First-principles data

Crystal & Symmetry & Functional & Calculated smallest direct gap [eV] \\
\hline
ordered Cd$_{0.75}$Zn$_{0.25}$Se & R3m, No. 160 & TPSS & 0.784 \\